With r²SCAN, we obtain for In₃Pt₂Sc₃ in P6̄2m a formation energy of -0.96 eV/atom. With r²SCAN, we obtain for GaCoMnV in P4̄3m a formation energy of -0.26 eV/atom. With r²SCAN, we obtain for RuMgO₄ in P2₁/c a formation energy of -1.58 eV/atom. Calculations on SnCdRb₂Te₄ in I4̄2m with r²SCAN yield a formation energy of -0.81 eV/atom. With PBEsol, we obtain for KTbTe4 in P4/nbm a formation energy of -0.93 eV/atom. With r2SCAN+rVV10, we obtain for BiAuBa₂ in Fm3̄m a formation energy of -1.03 eV/atom. With r2SCAN+rVV10, we obtain for CaGe₃Se₄ in R3m a formation energy of -0.71 eV/atom. Calculations on Cu₂Ca₃O₅ in Immm with r2SCAN+U yield a formation energy of -2.31 eV/atom.